First-principles data

compound; space group; case; method; remark; result
reactant complex of the gas-phase protolysis Ru(MeCp)2 + HCOOH → Ru(HCOO)(MeCp) + MeCpH; -; "singlet; MeCpH: 1-methylcyclopentadiene"; ωB97X-D3(BJ); -; "length of the Ru–C bond that is cleaved in the reaction 2.16 angstrom; Mayer bond order for the ruthenium–carbon bond that undergoes cleavage in the reaction 2.44; length of the H–O bond that is cleaved in the reaction 0.99 angstrom; Mayer bond order for the hydrogen–oxygen bond that undergoes cleavage in the reaction 0.88; Ru–O distance (bond formed in the reaction) 3.55 angstrom; Ru-O MBO (bond formed on reaction) 0.00"
Hf; P6_3/mmc, #194; B–vacancy complex, B next to 6 Hf; r2SCAN+rVV10 on rescaled r2SCAN geometries; "not checked against measurements; a site further from the vacancy may bind it more"; "interstitial B–vacancy binding energy without zero-point correction (positive = attractive) -0.04 eV; vacancy trap binding energy for the boron interstitial (attraction positive, r2SCAN ZPVE included) -0.04 eV"
freestanding (011)-oriented HfO2 thin film 8 cation layers thick, cut from the ferroelectric orthorhombic Pca2_1 phase; -; polar axis c, with 1 × (O replaced by NH) on each face per 37 Å² cell; PBEsol on r2SCAN+rVV10 geometries; "not checked against measurements; includes the effect of the field from its faces' net charge; the bare film is only metastable; it may have no barrier to the lower form; only metastable"; substitution energy relative to the clean slab, per O replaced by NH, with NH3 as reactant and H2O as by-product (negative if exothermic) 0.931 eV
Mg at the Cu(001)/TiN(001) coincidence interface; -; one solute atom per 0.83 nm², matched at 13:9 surface cells, rotated by 33.7°, TiN strained by 1.5% and 1.5%; r2SCAN meta-GGA; "not checked against measurements; an idealized interface, with no sites tried inside the TiN"; free-surface segregation energy of a solute from a substitutional site in bulk Cu to the Cu fracture surface (negative if bound) -0.85 eV
AlGa3P4; P-43m, #215; Co replacing Ga (Co_Ga), an ordered alloy, in the growth that favours it most, with chemical potentials relative to the elements of -0.53 eV for Co and -0.54 eV for Ga; r2SCAN with HSE06 band edges; "the defect may not keep this charge in a larger cell; not checked against measurements"; E_f(q = +2, E_F = E_VBM) 1.88 eV
hydroxylated MgO(111), with 13.1 bridging OH per nm²; -; "O atom (bonded to Mo; accepting an H bond from O; one of 2 alike) of intact adsorbed MoO2Cl2, coverage 1.09 per nm²"; HSE06 ΔSCF on r2SCAN+rVV10 geometries; "its lab check passed, but had no case like this; a bond of the surface opens; less sure, as electrons probably drifted into a level that the hole pulls down"; "O 1s BE (vs. E_vac of the adsorbate-free surface, one-point calibration to experiment) 534.35 eV; O 1s core-level shift with respect to the substrate line 2.27 eV"
gaseous BBr2I; -; name: dibromoiodoborane; binary-encounter-Bethe (BEB) theory on G0W0 levels//ωB97X-D3(BJ); not checked against measurements; "k_ion (Maxwellian electrons, k_BT = 2 eV) 5.6e-16 m³/s; k_ion (Maxwellian electrons, k_BT = 3 eV) 4.5e-15 m³/s; k_ion (Maxwellian electrons, k_BT = 5 eV) 2.8e-14 m³/s; k_ion (Maxwellian electrons, k_BT = 10 eV) 1.3e-13 m³/s"
amorphous oxide with a metal composition of In:Ga:Zn = 10:1:1; -; "In atom (bonded to 6 O; 3.78 Å from the defect) at an O vacancy (charge 0; the missing O was bonded to 3 In; nearest metals In at 2.1 Å, In at 2.2 Å, In at 2.8 Å, In at 3.6 Å and In at 3.6 Å)"; r2SCAN meta-GGA; "not checked against measurements; a learned potential made the glass; it may ionize in a larger cell; includes a lasting rearrangement of the glass; with the core hole its sign may differ"; "initial-state contribution to the In 1s binding energy shift from the average over In atoms in the defect-free film -0.28 eV; In 1s binding energy shift in the initial-state approximation, relative to the same atom without the defect -0.40 eV"
aqueous cleavage of the Hf-O bond of Hf(OH)3-OZr(OH)3 (a cluster model of doped or mixed HfO2) by acid hydrolysis with H3O⁺; -; 3 further explicit waters, etchant at 1 mol/L, hydrolysis; ωB97M-V/C-PCM//B3LYP-D4; "this method missed its lab check; the change with temperature is unreliable; a lower path may exist; the metal has fewer neighbors than in many solids, so may react far more easily than its film; the metal may hold too few waters; ωB97M-V's barriers on metals are below measured ones; forms with a further bridge, which can be much lower, were left out"; "per-bond log10 TST rate (rate in s⁻¹) for 1 M etchant at T = 80 °C 1.3; per-bond log10 TST rate (rate in s⁻¹) for 1 M etchant at T = 160 °C 3.1"
Ir(111) (clean surface); -; P atom (bonded to 3 Cl, and to Ir of the surface) of intact adsorbed PCl3, coverage 0.98 per nm²; r2SCAN ΔSCF on r2SCAN+rVV10 geometries; "its lab check passed, but had no case like this; at best metastable, as a reacted form is lower"; E_B(P 2p3/2) (E_F = 0, calibrated to one experimental line) 132.41 eV
gaseous SbCl2(NEt2); -; name: dichloro(diethylamido)antimony; ωB97M-V//ωB97X-D3(BJ); "not checked against measurements; the ion is at best metastable"; adiabatic ionization energy (AIE) 7.94 eV
4H-SiC; -; Mg–O defect pair (Mg_Si–O_i), 4H polytype, charge +1, spin 1/2, on the quasi-cubic site of Si, about C1 symmetry, nucleus: Mg with 1 O at 1.99 Å and 4 C at 2.02 to 2.46 Å, part of the defect, 2.1 Å from the atom with the most spin; r2SCAN on HSE06 geometries; the isotropic part lacks core polarization; "²⁵Mg isotropic hyperfine coupling constant 5.30 MHz; axial component b of the ²⁵Mg hyperfine tensor (A_∥ = A_iso + 2b) -3.75 MHz"
a-InGaO (In:Ga = 3:1); -; "O atom (bonded to 3 In and 1 Ga; 2.93 Å from the defect) at interstitial H (charge -1; as a hydroxyl; nearest metals In at 2.4 Å, In at 2.6 Å, In at 2.8 Å, In at 2.8 Å and In at 3.5 Å)"; r2SCAN meta-GGA; "not checked against measurements; a learned potential made the glass; it may ionize in a larger cell; metals trap two of the electrons, and in HSE06 such forms are almost never as stable as charge +1; includes a lasting rearrangement of the glass; without the cell's charged background, about 0.2 eV higher per unit of positive charge; with the core hole its sign may differ"; "initial-state contribution to the O 1s binding energy shift from the average over O atoms in the defect-free film -0.17 eV; O 1s binding energy shift in the initial-state approximation, relative to the same atom without the defect -0.62 eV"
hydroxylated (-111) surface of monoclinic ZrO2 with 4.5 bridging OH groups per nm²; -; B atom (bonded to 3 Cl, and to O of the surface) of intact adsorbed BCl3, coverage 0.75 per nm²; HSE06 ΔSCF on r2SCAN+rVV10 geometries; "its lab check passed, but had no case like this; a bond of the surface opens"; B 1s BE (vs. E_vac of the adsorbate-free surface, one-point calibration to experiment) 197.96 eV
GaAs; -; Cu–Sn defect pair (Cu_Ga–Sn_Ga), in its lowest form at each charge; DD-r2SCAN; -; "ΔV_rel (q = -1, E_F = E_V) 6.1 Å3; relaxation volume (charge state -1, electron reservoir at the CBM) -12.1 Å3; min. slope of formation energy vs. (001) biaxial tensile strain across orientational variants of the defect, q = -1, E_F = VBM -34 meV/%; (dE_f/dε_∥)_max over orientations, (001) biaxial strain, tension positive, q = -1, E_F = E_VBM -31 meV/%; minimum ∂E_form/∂ε over orientations, uniaxial tension along [110] with lateral relaxation, charge state -1, Fermi level at E_v -18 meV/%; max. dE_f/dε over orientations (uniaxial stress ∥ [110], tensile ε > 0, q = -1, E_F = E_VBM) -15 meV/%"
beta-Ga2O3; -; Sr replacing Ga (Sr_Ga), octahedral Ga site, charge -1, no free-carrier scattering, 1e20 defects/cm³, axes b < c < a; r2SCAN + T-matrix and Boltzmann transport; "this method missed its lab check on dopants that give free carriers; the defect's scattering is probably a little low"; "lattice thermal conductivity along the a axis at 300 K 10.9 W/(m·K); κ_ph (∥ b, T = 300 K) 17.4 W/(m·K); lattice contribution to the thermal conductivity normal to both the a and b axes at 300 K 13.6 W/(m·K)"